| Compound | Space group | Case | Theory | Remark | PL peak position for radiative electron capture by the +2 charge state [eV] |
|---|---|---|---|---|---|
| cubic ordered Mg₀.₁₂₅Zn₀.₈₇₅Se | F4̄3m, #216 | Nb_Mg center, atomically ordered alloy | r²SCAN with HSE06 band edges | such peaks were too low in GaN | 1.58 |